Calculated properties

r²SCAN ΔSCF on r²SCAN+rVV10 geometries run on β-Si3N4(0001) with 6.0 NH2 and 6.0 NH per nm², surface N atom (bonded to 2 Si, and to Hf of the adsorbate; 1.4 Å below the adsorbate-free surface's top heavy atom) beside the adsorbed product of the step Hf-N-H* + SiH2I2 → Hf-N-SiH2I* + HI (earlier: HfCl4 binds at N-H and loses Cl as HCl, then NH3 replaces the grafted group's Cl with NH2, releasing HCl (three times)), coverage 0.67 per nm² (remark: its lab check passed, but had no case like this; the product may have lower forms) finished: BE(N 1s) relative to E_vac of the surface prior to adsorption (single-line experimental calibration) = 399.60 eV, EB(N 1s) − EB(substrate N 1s) = -0.82 eV, N 1s initial-state shift vs. the substrate line = -0.69 eV, final-state contribution to the N 1s core-level shift relative to the substrate peak = -0.13 eV
HSE06 ΔSCF on r²SCAN+rVV10 geometries run on α-cristobalite SiO2(101) with 4.9 single silanols per nm², N atom (in C6H19GaN3; bonded to H, 2 C and Ga; donating an H bond to O) of reacted Ga(NMe2)3 (turned into C6H19GaN3 (with H from the slab, on O)), coverage 0.61 per nm² (remark: its lab check passed, but had no case like this; other products may be lower) finished: BE(N 1s) relative to E_vac of the surface prior to adsorption (single-line experimental calibration) = 406.51 eV